| Crystal | Case | Theory | Remark | Result |
|---|---|---|---|---|
| gas-phase dissociative electron attachment e⁻ + SiMe2(OH) → SiMe2⁻ + OH | - | B2GP-PLYP-D3(BJ)//ωB97X-D3(BJ) | not checked against measurements | thermochemical threshold E$_{th}$(0 K) 3.94 eV |
| amorphous Ga$_2$O$_3$ | Ga atom (bonded to 5 O; 3.85 Å from the defect) at an O vacancy (charge 0; the missing O was bonded to 3 Ga; nearest metals Ga at 1.5 Å, Ga at 1.6 Å, Ga at 2.2 Å, Ga at 3.4 Å and Ga at 3.5 Å) | LAK on r²SCAN geometries | such values missed their lab check; a learned potential made the glass | ⁷¹Ga quadrupole coupling constant (C_Q) -11.9 MHz |